Calculated properties

Co4In4Sn2BiSb (space group Pm)
functional: PET-OMat-S (machine-learned potential)
formation energy: 0.04 eV per atom

Zr2Ag3PdSn2 (space group Pn-3m)
functional: rVV10
remark: doubtful: it includes the strain energy of another functional's geometry
formation energy: -0.16 eV per atom

HfNb2Si2 (space group P4/mbm)
functional: WC
remark: doubtful: it includes the strain energy of another functional's geometry
formation energy: -0.80 eV per atom

Rb2Ga2Se3S (space group P1)
functional: r2SCAN
formation energy: -1.14 eV per atom

Cu2GeS3 (copper germanium sulfide) (space group Fdd2)
functional: SCAN+rVV10
remark: doubtful: it includes the strain energy of another functional's geometry
formation energy: -0.44 eV per atom
experimental value: Cu2GeS3 (Cc): formation enthalpy -213.7 kJ/mol, or -0.3691 eV/atom (298 K, EMF)

Sn5GeSi2C4 (space group P1)
functional: PBEsol
formation energy: 0.59 eV per atom

Ba2Lu2O5 (space group C2/m)
functional: SevenNet-l3i5+D3(BJ) (machine-learned potential)
formation energy: -3.22 eV per atom

HgZn3Se4 (space group Cm)
functional: r2SCAN
formation energy: -0.68 eV per atom

Ta2Re5 (space group C2/m)
functional: r2SCAN
formation energy: -0.10 eV per atom

CoPtSe4 (space group C2/m), two-dimensional crystal, 1 monolayer
functional: rev-vdW-DF2
formation energy: -0.19 eV per atom

SrRuAgP (space group P4/nmm)
functional: OFR2
remark: doubtful: it includes the strain energy of another functional's geometry
formation energy: -0.64 eV per atom

Ca2YAu2AgIn3 (space group Amm2)
functional: r2SCAN+SOC
remark: doubtful: it includes the strain energy of another functional's geometry
formation energy: -0.71 eV per atom